Calculated properties

DFT-r2SCAN predicts that Y2PdZn (space group P4/mmm, No. 123) has an energy of formation of -0.7 eV per atom.
PET-MAD-S 1.6 (machine-learned potential) predicts that Rb2AsSiH (space group P21/m, No. 11) has a bulk modulus of 23 GPa.
DFT-r2SCAN gives Mg3Cu3P4 (space group P-43m) a density of states within about 0.2 eV of the Fermi level of 0.502 states/eV per atom.
DFT-r2SCAN gives Co2Al3 (space group P-3m1, No. 164) a volume of 13 Å³ per atom.
EAM (force field) predicts that Ta7Co6 (space group R-3m, No. 166) (+3% strain along [0001], no Poisson relaxation) has an energy relative to the unstrained cell of 9.637 meV/atom and a uniaxial stress, positive in tension of 6.797 GPa.
HSE06+D3 gives C10H6S2 (space group P-1, No. 2) a lattice constant a of 5.798 Å, a lattice constant b of 7.773 Å, a lattice constant c of 9.578 Å, a density of 1.508 g/cm³, a mean distance to the nearest neighbour of 1.220 Å and a shortest distance from S to its first shell of neighbours of 1.718 Å.
DFT-PBEsol predicts that Zn2PbTe4 (space group I-42m) has a density of states within about 0.2 eV of the Fermi level of 0.299 states/eV per atom.
DFT-r2SCAN predicts that Nb2O5 (space group Pmma, No. 51) (biaxially strained by -2% in the (001) plane) has a hole mass (harmonic mean over directions) of 1.694 m_e, an energy relative to the unstrained cell of 15.13 meV/atom and a mean in-plane stress, positive in tension of -9.657 GPa.
DFT-r2SCAN gives LiBi4Ta3O14 (space group C2/c, No. 15) a lowest optical phonon at the zone centre (negative if imaginary) of 46.14 cm⁻¹, a mean electronic relative permittivity of 5.487 and a long-wavelength refractive index (mean over directions) of 2.342.
AM05 gives WCoCu (space group I4mm, No. 107) (with the lattice vectors of WRuCu) a density of states within about 0.2 eV of the Fermi level of 0.745 states/eV per atom and a mean Fermi velocity of 1.550 10⁵ m/s.
DFT-PBEsol predicts that NbNi (space group Pmma, No. 51) (-1.2% strain applied along the [001] axis) has a density of states within about 0.2 eV of the Fermi level of 1.105 states/eV per atom, a mean Fermi velocity of 3.009 10⁵ m/s, an energy relative to the unstrained cell of 1.292 meV/atom and a uniaxial stress, positive in tension of -2.481 GPa.
DFT-PBEsol gives Mg7Bi2 (space group P-31m, No. 162) (remark: doubtful) a density of states within about 0.2 eV of the Fermi level of 0.448 states/eV per atom.
M06-2X gives CaNiF6 (space group R-3, No. 148) (biaxially strained by +3.6% in the (11-20) plane) a calculated band gap of 8.3 eV.
PET-OMat-S+D3(BJ) (machine-learned potential) gives C2N2 (space group Pbca, No. 61) (biaxially strained by -1% in the (001) plane) a volume of 18 Å³ per atom.
DFT-PBEsol predicts that BeMg2SeTe2 (space group Imm2) has an onset of strong absorption (10 per μm) of 3.405 eV, a reflectance at 589 nm of 23.24 %, a refractive index at 589 nm of 2.861, an extinction coefficient at 589 nm of 0.046, a refractive index at 193 nm of 1.587 and an extinction coefficient at 193 nm of 2.406.
PET-OMat-S (machine-learned potential) predicts that Al7N2P5 (space group I-4m2, No. 119) has a bulk modulus of 100 GPa.